{"formula": "the aqueous cleavage of the Hf-N bond of Hf(OH)3-NH2 (a cluster model of the oxidised surface of a nitride of Hf) by F⁻", "case": "3 further explicit waters, etchant at 1 mol/L, a path on which the metal first binds the new group", "xc": "DLPNO-CCSD(T)/CBS//B3LYP-D4 plus ωB97M-V/SMD solvation", "remark": "this method missed its lab check; includes the metal's uptake of water; the metal may hold too few waters", "Gibbs energy change ΔG for forming the prereaction complex from the separated reactants at 25 °C [kJ/mol]": -87.4, "G_rel of the 1st TS (forming Hf–F bond, 25 °C, zero at separated reactants) [kJ/mol]": -56.1, "ΔG of the intermediate vs. separated reactants (bond intact, new ligand other than H2O on the metal, 25 °C) [kJ/mol]": -128.7, "ΔG‡(TS2) with respect to the separated reactants for Hf–N bond scission at 25 °C [kJ/mol]": -80.0, "product-complex free energy at 25 °C, referenced to the free reactants [kJ/mol]": -107.2}
{"formula": "the aqueous cleavage of the Ge-S bond of Ge(OH)3-SGeH3 (a cluster model of sulfur-passivated germanium) by F⁻", "case": "3 further explicit waters, etchant at 1 mol/L, associative path", "xc": "LC-ωPBE-D3(BJ)/SMD//B3LYP-D4", "remark": "this method missed its lab check", "Gibbs energy change ΔG for forming the prereaction complex from the separated reactants at 25 °C [kJ/mol]": 23.8, "G_rel of the 1st TS (forming Ge–F bond, 25 °C, zero at separated reactants) [kJ/mol]": 45.7, "ΔG_IM relative to the sum of the isolated reactants (adduct intermediate, T = 25 °C) [kJ/mol]": 28.8, "ΔG‡(TS2) with respect to the separated reactants for Ge–S bond scission at 25 °C [kJ/mol]": 57.4, "product-complex free energy at 25 °C, referenced to the free reactants [kJ/mol]": 44.7}
{"formula": "Sn–O bond cleavage in Sn(OH)₂F-OSn(OH)₃ (a cluster model of SnO₂) by F⁻ in aqueous solution", "case": "3 further explicit waters, etchant at 1 mol/L, a path on which the metal first binds the new group", "xc": "LC-ωPBE-D3(BJ)/SMD//B3LYP-D4", "remark": "this method missed its lab check; includes the metal's uptake of water; the metal may hold too few waters; forms with a further bridge, which can be much lower, were left out", "Gibbs energy change ΔG for forming the prereaction complex from the separated reactants at 25 °C [kJ/mol]": -88.7, "G_rel of the 1st TS (forming Sn–F bond, 25 °C, zero at separated reactants) [kJ/mol]": -74.6, "ΔG of the intermediate vs. separated reactants (bond intact, new ligand other than H2O on the metal, 25 °C) [kJ/mol]": -135.7, "ΔG‡(TS2) with respect to the separated reactants for Sn–O bond scission at 25 °C [kJ/mol]": -81.0, "product-complex free energy at 25 °C, referenced to the free reactants [kJ/mol]": -95.6}
{"formula": "OH⁻-induced rupture of the Si–C bond of Si(OH)F₂-CH₂SiH₃ (a molecular model of SiC or SiCO) in aqueous media", "case": "3 further explicit waters, etchant at 1 mol/L, associative path", "xc": "r2SCAN-D4/SMD//B3LYP-D4", "remark": "this method missed its lab check", "Gibbs energy change ΔG for forming the prereaction complex from the separated reactants at 25 °C [kJ/mol]": -31.2, "Gibbs free energy of the first transition state (Si-O bond formation and 2 H transfers) relative to the separated reactants at 25 °C [kJ/mol]": 23.3, "ΔG_IM relative to the sum of the isolated reactants (adduct intermediate, T = 25 °C) [kJ/mol]": -34.5, "G_rel(TS2) at 25 °C (Si–C bond rupture and H transfer, separated reactants = 0) [kJ/mol]": 82.9, "product-complex free energy at 25 °C, referenced to the free reactants [kJ/mol]": -117.2}
{"formula": "Si-N bond-breaking reaction in wet etching of silicon nitride by aqueous F⁻ (cluster model Si(NH₂)₂F-NHSiH₃)", "case": "1 further explicit water, etchant at 1 mol/L, associative path", "xc": "ωB97M-V/C-PCM//B3LYP-D4", "remark": "this method missed its lab check; with so few waters the separated reactants lie too high, so the etchant seems too reactive", "Gibbs energy change ΔG for forming the prereaction complex from the separated reactants at 25 °C [kJ/mol]": 13.8, "G_rel of the 1st TS (forming Si–F bond, 25 °C, zero at separated reactants) [kJ/mol]": 25.7, "ΔG_IM relative to the sum of the isolated reactants (adduct intermediate, T = 25 °C) [kJ/mol]": -27.6, "ΔG(TS2, Si–N cleavage + H transfer) vs. separated reactants at 25 °C [kJ/mol]": 71.3, "product-complex free energy at 25 °C, referenced to the free reactants [kJ/mol]": -46.1}
{"formula": "aqueous cleavage of the Si-N bond of Si(OSi(OH)3)(OH)2-NHSiH3 (a cluster model of nitride with silica on it) by water", "case": "3 further explicit waters, in pure water, associative path", "xc": "ωB97M-V/SMD//B3LYP-D4", "remark": "this method missed its lab check", "Gibbs energy change ΔG for forming the prereaction complex from the separated reactants at 25 °C [kJ/mol]": 3.2, "G_rel of the 1st TS (forming Si–O bond, 25 °C, zero at separated reactants) [kJ/mol]": 74.3, "ΔG of the first intermediate (adduct) vs. separated reactants at 25 °C [kJ/mol]": 68.8, "relative Gibbs energy of the adduct INT2 (25 °C, separated reactants as zero) [kJ/mol]": 18.7, "ΔG(TS3, Si–N cleavage) vs. separated reactants at 25 °C [kJ/mol]": 20.1, "product-complex free energy at 25 °C, referenced to the free reactants [kJ/mol]": -24.5}
{"formula": "Ga–O scission by HF(aq) in a cluster model of In, Ga, Zn or Sn oxide such as IGZO or ITO (Ga(OH)₂(H₂O)–OZn(OH)(H₂O)₂)", "case": "3 further explicit waters, etchant at 1 mol/L, a path on which the metal first binds the new group", "xc": "ωB97M-V/SMD//B3LYP-D4", "remark": "this method missed its lab check; includes the metal's uptake of water; the metal may hold too few waters; forms with a further bridge, which can be much lower, were left out", "Gibbs energy change ΔG for forming the prereaction complex from the separated reactants at 25 °C [kJ/mol]": -22.2, "G_rel of the 1st TS (forming Ga–F bond, 25 °C, zero at separated reactants) [kJ/mol]": 2.8, "ΔG of the intermediate vs. separated reactants (bond intact, new ligand other than H2O on the metal, 25 °C) [kJ/mol]": -20.2, "ΔG‡(TS2) with respect to the separated reactants for Ga–O bond scission at 25 °C [kJ/mol]": 2.4, "product-complex free energy at 25 °C, referenced to the free reactants [kJ/mol]": -14.4}
{"formula": "acid hydrolysis of the Si–N bond in the silicon nitride cluster model Si(OH)₃-NH₂ by H₃O⁺ in aqueous solution", "case": "4 further explicit waters, etchant at 1 mol/L, associative path", "xc": "ωB97M-V/SMD//B3LYP-D4", "remark": "this method missed its lab check", "Gibbs energy change ΔG for forming the prereaction complex from the separated reactants at 25 °C [kJ/mol]": -15.3, "G_rel of the 1st TS (forming Si–O bond, 25 °C, zero at separated reactants) [kJ/mol]": -5.0, "ΔG of the first intermediate (adduct) vs. separated reactants at 25 °C [kJ/mol]": -22.6, "relative Gibbs energy of the adduct INT2 (25 °C, separated reactants as zero) [kJ/mol]": -5.9, "ΔG(TS3, Si–N cleavage) vs. separated reactants at 25 °C [kJ/mol]": 5.5, "product-complex free energy at 25 °C, referenced to the free reactants [kJ/mol]": -78.7}
{"formula": "the aqueous cleavage of the Si-N bond of Si(NH2)2F-NHSiH3 (a cluster model of silicon nitride) by OH⁻", "case": "3 further explicit waters, etchant at 1 mol/L, associative path", "xc": "PBE0-D3(BJ)/SMD//B3LYP-D4", "remark": "this method missed its lab check", "Gibbs energy change ΔG for forming the prereaction complex from the separated reactants at 25 °C [kJ/mol]": 25.9, "G_rel of the 1st TS (forming Si–O bond, 25 °C, zero at separated reactants) [kJ/mol]": 53.9, "ΔG of the first intermediate (adduct) vs. separated reactants at 25 °C [kJ/mol]": -2.3, "ΔG(separated reactants → TS2) at 25 °C (H transfer) [kJ/mol]": 30.2, "relative Gibbs energy of the adduct INT2 (25 °C, separated reactants as zero) [kJ/mol]": 28.0, "ΔG(isolated reactants → TS3) at 25 °C with Si-N bond breaking and H transfer in TS3 [kJ/mol]": 29.1}
{"formula": "the aqueous cleavage of the Si-O bond of SiH2(OSiH3)-OSiH3 (a cluster model of hydrogen silsesquioxane) by H3PO4", "case": "3 further explicit waters, etchant at 1 mol/L, associative path", "xc": "ωB97M-V/C-PCM//B3LYP-D4", "remark": "this method missed its lab check", "Gibbs energy change ΔG for forming the prereaction complex from the separated reactants at 25 °C [kJ/mol]": 30.0, "G_rel of the 1st TS (forming Si–O bond, 25 °C, zero at separated reactants) [kJ/mol]": 76.7, "ΔG of the first intermediate (adduct) vs. separated reactants at 25 °C [kJ/mol]": 71.7, "ΔG(separated reactants → TS2) at 25 °C (H transfer) [kJ/mol]": 77.7, "relative Gibbs energy of the adduct INT2 (25 °C, separated reactants as zero) [kJ/mol]": 61.5, "product-complex free energy at 25 °C, referenced to the free reactants [kJ/mol]": 46.1}
{"formula": "aqueous reaction Si(OSiH₃)(CH₃)₂-OSiH₃ + H2O (Si–O cleavage, low-k organosilicate cluster model)", "case": "3 further explicit waters, in pure water, associative path", "xc": "r2SCAN-D4/SMD//B3LYP-D4", "remark": "this method missed its lab check", "Gibbs energy change ΔG for forming the prereaction complex from the separated reactants at 25 °C [kJ/mol]": 22.1, "G_rel of the 1st TS (forming Si–O bond, 25 °C, zero at separated reactants) [kJ/mol]": 122.2, "ΔG of the first intermediate (adduct) vs. separated reactants at 25 °C [kJ/mol]": 110.7, "relative Gibbs energy of the adduct INT2 (25 °C, separated reactants as zero) [kJ/mol]": 118.1, "product-complex free energy at 25 °C, referenced to the free reactants [kJ/mol]": 29.3}
{"formula": "silicon nitride wet-etch step in which aqueous F⁻ with NH₄⁺ breaks the Si-N bond of the model cluster Si(OH)₃-NHSiH₃", "case": "3 further explicit waters, etchant at 1 mol/L, its parts already together, associative path", "xc": "LC-ωPBE-D3(BJ)/SMD//B3LYP-D4", "remark": "this method missed its lab check", "Gibbs energy change ΔG for forming the prereaction complex from the separated reactants at 25 °C [kJ/mol]": 10.7, "G_rel of the 1st TS (forming Si–F bond, 25 °C, zero at separated reactants) [kJ/mol]": 43.4, "ΔG of the first intermediate (adduct) vs. separated reactants at 25 °C [kJ/mol]": 32.6, "ΔG(separated reactants → TS2) at 25 °C (H transfer) [kJ/mol]": 39.3, "relative Gibbs energy of the adduct INT2 (25 °C, separated reactants as zero) [kJ/mol]": 21.0, "product-complex free energy at 25 °C, referenced to the free reactants [kJ/mol]": 1.9}
{"formula": "H₂SO₄-assisted hydrolysis of the Si–N bond in the silicon nitride cluster model Si(NHSiH₃)₂F-NHSiH₃ in aqueous solution", "case": "3 further explicit waters, etchant at 1 mol/L, its parts already together, associative path", "xc": "ωB97M-V/C-PCM//B3LYP-D4", "remark": "this method missed its lab check", "Gibbs energy change ΔG for forming the prereaction complex from the separated reactants at 25 °C [kJ/mol]": 32.9, "ΔG of the first intermediate (adduct) vs. separated reactants at 25 °C [kJ/mol]": 7.6, "ΔG(separated reactants → TS2) at 25 °C (H transfer) [kJ/mol]": 19.0, "relative Gibbs energy of the adduct INT2 (25 °C, separated reactants as zero) [kJ/mol]": 4.4, "Gibbs free energy of TS3 (Si-O bond formation) relative to the separated reactants at 25 °C [kJ/mol]": 33.0, "Gibbs free energy change for forming the third intermediate (adduct) from the isolated reactants at 25 °C [kJ/mol]": -0.9}
{"formula": "the aqueous cleavage of the Si-Ge bond of SiH2(OH)-GeH3 (a cluster model of SiGe) by HF", "case": "3 further explicit waters, etchant at 1 mol/L, associative path", "xc": "ωB97M-V/SMD//B3LYP-D4", "remark": "this method missed its lab check", "Gibbs energy change ΔG for forming the prereaction complex from the separated reactants at 25 °C [kJ/mol]": 21.1, "ΔG of the first intermediate (adduct) vs. separated reactants at 25 °C [kJ/mol]": 55.0, "ΔG‡(TS2) with respect to the separated reactants for Si–Ge bond scission at 25 °C [kJ/mol]": 59.9, "Gibbs free energy of the second intermediate (bond cleaved, new group on the central atom) relative to the separated reactants at 25 °C [kJ/mol]": 49.5, "product-complex free energy at 25 °C, referenced to the free reactants [kJ/mol]": -88.9}
{"formula": "the aqueous cleavage of the Ga-N bond of Ga(OH)2(H2O)-NHGa(OH)2(H2O) (a cluster model of GaN) by oxalic acid", "case": "3 further explicit waters, etchant at 1 mol/L, a path on which the metal first binds the new group", "xc": "LC-ωPBE-D3(BJ)/SMD//B3LYP-D4", "remark": "this method missed its lab check; includes the metal's uptake of water; the metal may hold too few waters; forms with a further bridge, which can be much lower, were left out", "Gibbs energy change ΔG for forming the prereaction complex from the separated reactants at 25 °C [kJ/mol]": -8.3, "Gibbs free energy of the first intermediate (bond intact, new non-water ligand on the metal) relative to the separated reactants at 25 °C [kJ/mol]": -20.9, "ΔG(separated reactants → transition state 2) for forming the Ga–O bond at 25 °C [kJ/mol]": -10.5, "ΔG(separated reactants → Int2) at 25 °C, with the bond still intact and a new ligand other than water on the metal [kJ/mol]": -61.4, "product-complex free energy at 25 °C, referenced to the free reactants [kJ/mol]": -86.2}
{"formula": "the aqueous oxidation of the Ge-Ge bond of GeHF2-GeH3 (a cluster model of germanium) by peracetic acid", "case": "3 further explicit waters, etchant at 1 mol/L, multistep oxidation", "xc": "ωB97M-V/SMD//B3LYP-D4", "remark": "this method missed its lab check", "Gibbs energy change ΔG for forming the prereaction complex from the separated reactants at 25 °C [kJ/mol]": 20.1, "ΔG_IM relative to the sum of the isolated reactants (adduct intermediate, T = 25 °C) [kJ/mol]": 46.9, "Gibbs energy of the second transition state relative to the separated reactants (2 Ge-O bonds form, Ge-Ge breaks and O-O breaks, 25 °C) [kJ/mol]": 115.6, "product-complex free energy at 25 °C, referenced to the free reactants [kJ/mol]": -360.8}
{"formula": "aqueous-phase Ge–H scission of GeF₃-H by HF", "case": "3 further explicit waters, etchant at 1 mol/L, associative path", "xc": "ωB97M-V/C-PCM//B3LYP-D4", "remark": "this method missed its lab check", "Gibbs energy change ΔG for forming the prereaction complex from the separated reactants at 25 °C [kJ/mol]": 40.8, "ΔG of the first intermediate (adduct) vs. separated reactants at 25 °C [kJ/mol]": 9.9, "Gibbs free energy ΔG at 25 °C of the second transition state, in which the Ge–F bond forms and hydrogen is transferred, referenced to infinitely separated reactants [kJ/mol]": 54.3, "relative Gibbs energy of the adduct INT2 (25 °C, separated reactants as zero) [kJ/mol]": 13.3, "Gibbs energy of the third transition state relative to the separated reactants (Ge-H breaks and H transfer, 25 °C) [kJ/mol]": 83.2, "product-complex free energy at 25 °C, referenced to the free reactants [kJ/mol]": -32.0}
{"formula": "wet-etch reaction in which liquid water breaks the Si-Si bond of silicon modeled as a Si(SiH₃)₂(OH)-SiH₃ cluster", "case": "6 further explicit waters, in pure water, associative path", "xc": "LC-ωPBE-D3(BJ)/SMD//B3LYP-D4", "remark": "this method missed its lab check", "Gibbs energy change ΔG for forming the prereaction complex from the separated reactants at 25 °C [kJ/mol]": 15.6, "Gibbs free energy of the first transition state (Si-O bond formation and 2 H transfers) relative to the separated reactants at 25 °C [kJ/mol]": 102.6, "ΔG of the first intermediate (adduct) vs. separated reactants at 25 °C [kJ/mol]": 95.0, "G(TS2) − G(separated reactants) for Si–Si cleavage with H transfer at 25 °C [kJ/mol]": 104.3, "Gibbs free energy of the second intermediate (bond cleaved, new group on the central atom) relative to the separated reactants at 25 °C [kJ/mol]": 97.5, "product-complex free energy at 25 °C, referenced to the free reactants [kJ/mol]": -62.0}
{"formula": "Si–O bond cleavage in Si(OH)₃-OSi(OH)₃ (a cluster model of SiO₂) by F⁻ in aqueous solution", "case": "1 further explicit water, etchant at 1 mol/L, associative path", "xc": "PBE0-D3(BJ)/SMD//B3LYP-D4", "remark": "this method missed its lab check; with so few waters the separated reactants lie too high, so the etchant seems too reactive", "Gibbs energy change ΔG for forming the prereaction complex from the separated reactants at 25 °C [kJ/mol]": -40.7, "G_rel of the 1st TS (forming Si–F bond, 25 °C, zero at separated reactants) [kJ/mol]": -4.3, "ΔG_IM relative to the sum of the isolated reactants (adduct intermediate, T = 25 °C) [kJ/mol]": -23.2, "ΔG‡(TS2) with respect to the separated reactants for Si–O bond scission at 25 °C [kJ/mol]": 12.0, "product-complex free energy at 25 °C, referenced to the free reactants [kJ/mol]": -15.9}
{"formula": "aqueous GeH(SiH₃)₂-SiH₃ + HF reaction (Ge–Si cleavage, SiGe cluster model)", "case": "3 further explicit waters, etchant at 1 mol/L, direct path with no adduct", "xc": "PBE0-D3(BJ)/SMD//B3LYP-D4", "remark": "this method missed its lab check", "Gibbs energy change ΔG for forming the prereaction complex from the separated reactants at 25 °C [kJ/mol]": 32.4, "free energy of activation for Ge–F bond formation with Ge–Si bond cleavage and 4 hydrogen transfers at 25 °C, measured from the isolated reactants [kJ/mol]": 185.9, "product-complex free energy at 25 °C, referenced to the free reactants [kJ/mol]": 49.9}
{"formula": "the aqueous cleavage of the Si-C bond of Si(OH)3-CH3 (a cluster model of a low-k organosilicate) by water", "case": "3 further explicit waters, in pure water, associative path", "xc": "r2SCAN-D4/SMD//B3LYP-D4", "remark": "this method missed its lab check", "Gibbs energy change ΔG for forming the prereaction complex from the separated reactants at 25 °C [kJ/mol]": 7.3, "ΔG_IM relative to the sum of the isolated reactants (adduct intermediate, T = 25 °C) [kJ/mol]": 101.2, "G_rel(TS2) at 25 °C (Si–C bond rupture and H transfer, separated reactants = 0) [kJ/mol]": 185.5, "product-complex free energy at 25 °C, referenced to the free reactants [kJ/mol]": -81.8}
{"formula": "aqueous oxidation of the Si-H bond of Si(OSiH3)3-H (a cluster model of silicon's native oxide) by HO2⁻", "case": "3 further explicit waters, etchant at 1 mol/L, multistep oxidation", "xc": "ωB97M-V/SMD//B3LYP-D4", "remark": "this method missed its lab check", "Gibbs energy change ΔG for forming the prereaction complex from the separated reactants at 25 °C [kJ/mol]": 25.6, "G_rel of the 1st TS (forming Si–O bond, 25 °C, zero at separated reactants) [kJ/mol]": 30.1, "ΔG_IM relative to the sum of the isolated reactants (adduct intermediate, T = 25 °C) [kJ/mol]": -1.3, "product-complex free energy at 25 °C, referenced to the free reactants [kJ/mol]": -459.8}
{"formula": "combined attack of HF(aq) and H₃O⁺(aq) that cleaves the Si–N bond in silicon nitride modeled as the cluster Si(OH)₃-NHSiH₃", "case": "3 further explicit waters, etchant at 1 mol/L, its parts already together, associative path", "xc": "PBE0-D3(BJ)/SMD//B3LYP-D4", "remark": "this method missed its lab check", "Gibbs energy change ΔG for forming the prereaction complex from the separated reactants at 25 °C [kJ/mol]": 9.1, "free energy of TS1 (Si–F formation with H transfer) relative to the isolated reactants at 25 °C [kJ/mol]": 31.7, "ΔG_IM relative to the sum of the isolated reactants (adduct intermediate, T = 25 °C) [kJ/mol]": -15.1, "ΔG‡(TS2) with respect to the separated reactants for Si–N bond scission at 25 °C [kJ/mol]": 0.4, "product-complex free energy at 25 °C, referenced to the free reactants [kJ/mol]": -60.0}
{"formula": "cleavage of the Si–O bond by aqueous OH⁻ in the SiF₃-OSiF₃ cluster model of SiO₂", "case": "3 further explicit waters, etchant at 1 mol/L, associative path", "xc": "ωB97M-V/SMD//B3LYP-D4", "remark": "this method missed its lab check", "Gibbs energy change ΔG for forming the prereaction complex from the separated reactants at 25 °C [kJ/mol]": 39.0, "ΔG_IM relative to the sum of the isolated reactants (adduct intermediate, T = 25 °C) [kJ/mol]": -101.9, "ΔG‡(TS2) with respect to the separated reactants for Si–O bond scission at 25 °C [kJ/mol]": -53.3, "product-complex free energy at 25 °C, referenced to the free reactants [kJ/mol]": -99.3}
{"formula": "reaction in water in which H₂O₂, acting with HCl, oxidizes the Si–Ge bond of SiH₂(GeH₃)-GeH₃ (a molecular model of SiGe)", "case": "3 further explicit waters, etchant at 1 mol/L, its parts already together, one-step oxidation", "xc": "r2SCAN-D4/SMD//B3LYP-D4", "remark": "this method missed its lab check", "Gibbs energy change ΔG for forming the prereaction complex from the separated reactants at 25 °C [kJ/mol]": 33.6, "Gibbs energy of the transition state relative to the separated reactants (Si-O forms, Ge-O forms, Si-Ge breaks, O-O breaks and H transfer, 25 °C) [kJ/mol]": 86.1, "product-complex free energy at 25 °C, referenced to the free reactants [kJ/mol]": -389.1}
{"formula": "the aqueous cleavage of the Ge-Si bond of GeH3-SiH3 (a cluster model of SiGe) by OH⁻", "case": "3 further explicit waters, etchant at 1 mol/L, direct path with no adduct", "xc": "ωB97M-V/SMD//B3LYP-D4", "remark": "this method missed its lab check", "Gibbs energy change ΔG for forming the prereaction complex from the separated reactants at 25 °C [kJ/mol]": 30.9, "relative Gibbs free energy of TS1 (Ge-O bond making, Ge-Si bond breaking, 25 °C, separated reactants = 0) [kJ/mol]": 112.9, "ΔG of the intermediate vs. separated reactants (bond broken, new group bound to the center, 25 °C) [kJ/mol]": 98.6, "ΔG(separated reactants → TS2) at 25 °C (H transfer) [kJ/mol]": 109.7, "product-complex free energy at 25 °C, referenced to the free reactants [kJ/mol]": 17.0}
{"formula": "Si–O bond-breaking reaction of water with Si(OH)₂F-OSiH₃ (a cluster mimicking SiO₂) promoted by F⁻(aq)", "case": "3 further explicit waters, etchant at 1 mol/L, associative path", "xc": "r2SCAN-D4/SMD//B3LYP-D4", "remark": "this method missed its lab check", "Gibbs energy change ΔG for forming the prereaction complex from the separated reactants at 25 °C [kJ/mol]": -8.4, "G_rel of the 1st TS (forming Si–O bond, 25 °C, zero at separated reactants) [kJ/mol]": 25.8, "ΔG of the first intermediate (adduct) vs. separated reactants at 25 °C [kJ/mol]": 22.4, "relative Gibbs energy of the adduct INT2 (25 °C, separated reactants as zero) [kJ/mol]": 30.4, "ΔG(isolated reactants → TS3) at 25 °C with Si-O bond breaking and H transfer in TS3 [kJ/mol]": 34.2, "product-complex free energy at 25 °C, referenced to the free reactants [kJ/mol]": 1.7}
{"formula": "the aqueous cleavage of the Ge-Si bond of Ge(OSiH3)3-SiH3 (a cluster model of SiGe under its native oxide) by water", "case": "3 further explicit waters, in pure water, direct path with no adduct", "xc": "LC-ωPBE-D3(BJ)/SMD//B3LYP-D4", "remark": "this method missed its lab check", "Gibbs energy change ΔG for forming the prereaction complex from the separated reactants at 25 °C [kJ/mol]": 25.0, "Gibbs energy at 25 °C of the activated complex (forming Ge···O, breaking Ge···Si, transfer of H) minus that of the isolated reactants [kJ/mol]": 187.8, "product-complex free energy at 25 °C, referenced to the free reactants [kJ/mol]": 11.8}
{"formula": "H₃O⁺-assisted cleavage of the Si–Ge bond by HF in water for the Si(GeH₃)(OH)₂-GeH₃ cluster model of SiGe", "case": "3 further explicit waters, etchant at 1 mol/L, its parts already together, associative path", "xc": "r2SCAN-D4/SMD//B3LYP-D4", "remark": "this method missed its lab check", "Gibbs energy change ΔG for forming the prereaction complex from the separated reactants at 25 °C [kJ/mol]": 14.3, "free energy of TS1 (Si–F formation with H transfer) relative to the isolated reactants at 25 °C [kJ/mol]": 62.9, "ΔG of the first intermediate (adduct) vs. separated reactants at 25 °C [kJ/mol]": 55.1, "ΔG‡(TS2) with respect to the separated reactants for Si–Ge bond scission at 25 °C [kJ/mol]": 73.5, "Gibbs free energy of the second intermediate (bond cleaved, new group on the central atom) relative to the separated reactants at 25 °C [kJ/mol]": 54.8, "product-complex free energy at 25 °C, referenced to the free reactants [kJ/mol]": -90.2}
{"formula": "the aqueous cleavage of the Si-O bond of SiH2(OSiH3)-OSiH3 (a cluster model of hydrogen silsesquioxane) by water (helped by H3PO4)", "case": "3 further explicit waters, etchant at 1 mol/L, associative path", "xc": "ωB97M-V/C-PCM//B3LYP-D4", "remark": "this method missed its lab check", "Gibbs energy change ΔG for forming the prereaction complex from the separated reactants at 25 °C [kJ/mol]": 42.1, "Gibbs free energy of the first transition state (Si-O bond formation and 3 H transfers) relative to the separated reactants at 25 °C [kJ/mol]": 87.2, "ΔG_IM relative to the sum of the isolated reactants (adduct intermediate, T = 25 °C) [kJ/mol]": 79.1, "product-complex free energy at 25 °C, referenced to the free reactants [kJ/mol]": 39.0}
{"formula": "aqueous GeH₃-SiH₃ + HF reaction (Ge–Si cleavage, SiGe cluster model)", "case": "3 further explicit waters, etchant at 1 mol/L, direct path with no adduct", "xc": "DLPNO-CCSD(T)/CBS//B3LYP-D4 plus ωB97M-V/SMD solvation", "remark": "this method missed its lab check", "Gibbs energy change ΔG for forming the prereaction complex from the separated reactants at 25 °C [kJ/mol]": 28.4, "Gibbs energy at 25 °C of the activated complex (forming Ge···F, breaking Ge···Si, transfer of H) minus that of the isolated reactants [kJ/mol]": 186.8, "product-complex free energy at 25 °C, referenced to the free reactants [kJ/mol]": 24.2}
{"formula": "the aqueous cleavage of the Ge-Si bond of Ge(SiH3)2(OH)-SiH3 (a cluster model of SiGe) by F⁻", "case": "3 further explicit waters, etchant at 1 mol/L, associative path", "xc": "LC-ωPBE-D3(BJ)/SMD//B3LYP-D4", "remark": "this method missed its lab check", "Gibbs energy change ΔG for forming the prereaction complex from the separated reactants at 25 °C [kJ/mol]": 25.3, "ΔG of the first intermediate (adduct) vs. separated reactants at 25 °C [kJ/mol]": 40.5, "ΔG‡(TS2) with respect to the separated reactants for Ge–Si bond scission at 25 °C [kJ/mol]": 160.3, "Gibbs free energy of the second intermediate (bond cleaved, new group on the central atom) relative to the separated reactants at 25 °C [kJ/mol]": 151.4, "Gibbs free energy change at 25 °C from the isolated reactants to the third transition state (transfer of hydrogen) [kJ/mol]": 157.7, "product-complex free energy at 25 °C, referenced to the free reactants [kJ/mol]": 42.7}